Ti4FeZn(101) surface [P4/mmm], 11.3 Å thick film; DFT-PBEsol; computed electronic band gap 0.0 eV
martensitic NbCo2Sn, neutral vacancy on the Co sublattice (site 1 of 2), 32 atoms/cell; DFT (r2SCAN) (remark: doubtful); near-Fermi-level density of states (DOS, window half-width ≈ 0.4 eV) 0.450 states/eV per atom; spin polarization ratio near the Fermi energy 60.94 %; M_tot per cell 20.91 μ_B; largest single-site spin moment (m_max) 1.460 μ_B
Hf4AgPd3Cu4 [I4mm]; DFT (r2SCAN); near-Fermi-level density of states (DOS, window half-width ≈ 0.4 eV) 0.382 states/eV per atom; shear modulus (VRH average) 56.20 GPa; E_VRH 150.7 GPa; maximum zone-centre vibrational frequency of the computational cell 185.2 cm⁻¹; enthalpy of mixing ΔH_mix from the P4/mmm end members HfPdCu and HfAgCu -16.55 meV/atom; Poisson's ratio (Voigt–Reuss–Hill average) 0.341
YRu2Ge2 [I4/mmm]; DFT (r2SCAN); near-Fermi-level density of states (DOS, window half-width ≈ 0.4 eV) 0.486 states/eV per atom
NbMo, (110)-cut slab, ≈9 Å thick, Nb → W substitution at the outermost Nb sites; DFT (r2SCAN); work function 4.6 eV
MgScZrIr [F-43m], (110) surface, 14.1 Å film; DFT-PBEsol (remark: doubtful: the cells may differ in a second way, such as a distortion that only some of them made, so their differences needn't come from the stated change); surface formation energy 1.0 J/m²
BaAgGa6 [P4/mmm], neutral interstitial N atom, 32-site supercell, all Δμ = 0 relative to the elemental phases; DFT-PBEsol; defect formation enthalpy ΔHf 0.5 eV
LaBiAl2O6 [Imm2], P substituting for O (site 2 of 3), 4.17% P; hybrid DFT (HSE06); computed maximum gap around the Fermi energy 1.366 eV; M_tot per cell 1 μ_B; largest single-site spin moment (m_max) 0.269 μ_B
ordered Mg3Ga0.5Al0.5 [P4/mmm], Ge incorporated on the Al sublattice, 1 of 4 replaced; hybrid DFT (HSE06); energy of substitution -0.4 eV
In3Au2Sb2P3 [Cm]; DFT (r2SCAN); average distance d_avg from Sb to the 6 nearest atoms 2.954 angstrom; average distance d_avg from P to the 6 nearest atoms 2.719 angstrom
HfPtSi [Pnma]; r2SCAN+D3(BJ)-ATM; computed HOMO-LUMO gap 0.000 eV
rutile CrO2(100) surface, 6.6 Å thick film; rev-vdW-DF2+U (remark: doubtful: it includes the strain energy of another functional's geometry); surface formation energy 1.5 J/m²